Task: estimate the PET-OMat-S (machine-learned potential) result for rhombohedral In4Ir3 (R-3m).
Answer: heat of formation -0.11 eV/atom